{"formula": "substitutional Ge at the Al site 2.2 Å below the Al/Rh-terminated RhAl(110) surface", "xc": "rev-vdW-DF2", "height h of Ge above the top atoms of the bare surface [Å]": -2.17, "Ge off-centering distance [Å]": 0.01, "nearest-neighbor Ge–Rh distance [Å]": 2.46, "QTAIM charge of Ge [e]": 0.45, "largest shift in a host atom's position [Å]": 0.09}